monoclinic HgFe2Br8 (C2/m) by r2SCAN+U+rVV10 → hole eff. mass (a direction) 2.5 m_0, effective hole mass parallel to b 3.0 m_0, hole effective mass perpendicular to the ab plane 6.4 m_0
orthorhombic ZnCrO4 (Cmcm) by r2SCAN meta-GGA → hole eff. mass (a direction) 1.5 m_0, hole effective mass along the c axis 1.7 m_0, effective hole mass parallel to b 1.7 m_0
rhombohedral Tl6PbBr8 (R-3) by r2SCAN+rVV10 → effective mass of holes in the a–b plane 1.4 m_0, hole effective mass along the c axis 1.8 m_0
monoclinic CeYBr3 (C2/m) by r2SCAN+rVV10 → effective hole mass parallel to b 1.6 m_0, mh* (2° from a) 3.9 m_0, hole effective mass at 2° from the c* axis 38 m_0
tetragonal MgCd2F6 (P42/mnm) by r2SCAN meta-GGA → effective mass of holes in the a–b plane 2.8 m_0, hole effective mass along the c axis 4.9 m_0
Ca3Mn3N5 (P-1) by r2SCAN meta-GGA → hole effective mass at 16° from [011] 3.3 m_0, hole effective mass at 9° from [01−1] 5.0 m_0, mh* (5° from a) 5.4 m_0
rhombohedral K2Sn(BO3)2 (R-3m) by r2SCAN meta-GGA → effective mass of holes in the a–b plane 1.1 m_0, hole effective mass along the c axis 43 m_0
monoclinic ErBiO4 (C2/c) by r2SCAN meta-GGA → hole effective mass at 14° from the c* axis 2.6 m_0, mh* (14° from a) 3.4 m_0, effective hole mass parallel to b 5.1 m_0
monoclinic Ba2Mn3(SeO3)6 (P21/c) by r2SCAN+U → effective hole mass parallel to b 14 m_0
CaIn2Te4 (Cccm) by r2SCAN+rVV10 → effective hole mass parallel to b 0.36 m_0, hole effective mass along the c axis 0.67 m_0, hole eff. mass (a direction) 0.88 m_0
Mn2TiF8 (C2/m) by r2SCAN+U → hole mass 4° off the c-axis 14 m_0, effective hole mass parallel to b 49 m_0
monoclinic AgAsS2 (P21) by r2SCAN meta-GGA → mh* (25° from a) 0.44 m_0, effective hole mass parallel to b 0.87 m_0, hole effective mass at 8° from [101] 1.1 m_0